{"compound": "MoTi", "space_group": "Cmmm", "method": "PBE", "density of electronic states g(E) within roughly 0.2 eV on either side of the Fermi level [states/eV per atom]": 1.218, "avg. Fermi velocity vF [10⁵ m/s]": 4.374}
{"compound": "HfSnO4", "space_group": "P21/c", "system": "(010) surface, 9.6 Å film", "method": "r2SCAN", "average nearest-neighbour interatomic distance [Å]": 2.007, "vertical distance between the film's topmost and bottommost nuclei [Å]": 9.209, "separation of the closest pair of atoms [Å]": 1.961}
{"compound": "ordered Hf0.5Ti0.5O2", "space_group": "P2_1/m", "method": "PBE", "volume [Å³ per atom]": 11.9}
{"compound": "FeB-type HfSi", "space_group": "Pnma", "method": "r2SCAN", "remark": "doubtful: it includes the strain energy of another functional's geometry", "heat of formation [eV per atom]": -0.86, "experimental value": "formation enthalpy -34 kcal/mol (298 K, listed as formation energy)"}